When the etch step *ReO2 + *O → ReO3(g) (the Re is an adatom, and takes O from the terrace) on Re(0001) bearing 1.0 terrace O per nm² (1.05 nm² supercell) is calculated with r2SCAN+rVV10 (remark: not checked against measurements), the reaction energy (to the adsorbed products, before desorption) is 0.81 eV and the reaction energy (to the adsorbed product in its lowest form found) is 0.76 eV.